{"formula": "TiNiCuAl", "sg": "F4̄3m, #216", "case": "at 8 GPa", "xc": "PET-OMAD-S (machine-learned potential)", "mean atomic volume [Å³/atom]": 12}
{"formula": "RbCl2F", "sg": "P4/mmm", "case": "+1% uniaxial strain along [100], other dimensions held", "xc": "vdW-DF-C09", "strain energy E_s [meV per atom]": 0.299, "applied uniaxial stress (σ > 0 for tension) [GPa]": 0.377}
{"formula": "La₂FeZnO₆", "sg": "R3̄, #148", "case": "at 10 GPa", "xc": "PBEsol", "mean atomic volume [Å³/atom]": 11}
{"formula": "TiZnAl2", "sg": "I4/mmm", "xc": "PBEsol", "bulk modulus B [GPa]": 109}